DFT results

| compound | space group | method | result |
|---|---|---|---|
| Na2SrInF8 | Pmmm, no. 47 | HSE06 | calculated E_gap 0.00 eV |
| YbS2 | P-1, no. 2 | r2SCAN | magnitude of m_s(Yb) with SOC 0.31 μB; total spin magnetic moment with spin-orbit coupling 0.31 μB per formula unit |
| hydrogen azide (N3H) | Cc, no. 9 | r2SCAN+rVV10 | N 2p orbital occupancy per atom 3.2; occupied N 2p band centre relative to the VBM -4.50 eV; H 1s orbital occupancy per atom 0.6; occupied H 1s band centre relative to the VBM -8.96 eV |
| Ti2TaSe6 | P-31m, no. 162 | r2SCAN+rVV10 | absorptive part ε_2 of the interband dielectric function averaged from 800 to 2500 nm 13 |
| Bi4Mn6O19 | I23, no. 197 | r2SCAN+U | μ_0M 0.58 T; degree of spin polarisation at the Fermi energy 100 % |
| Rb2Zn2O3 | C2/m | r2SCAN | mean Bader charge on rubidium atoms 0.82 e; mean Bader charge on zinc atoms 1.20 e; mean Bader charge on oxygen atoms -1.34 e |
| FeRh4Al3 | P4/mmm, no. 123 | r2SCAN | ħω_p 2.27 eV; RMS Fermi velocity 3.22 ×10⁵ m/s; electrical resistivity times electron MFP 35.2 ×10⁻¹⁶ Ω m²; minimum plasma energy ħω_p 1.89 eV; maximum plasma frequency 2.44 eV; figure of merit ρλ along the optimal transport axis 31.1 ×10⁻¹⁶ Ω m² |
| Ca2Ga5Ge | Cmcm, no. 63 | r2SCAN | product of resistivity and electron mean free path along the least favourable axis 36.1 ×10⁻¹⁶ Ω m² |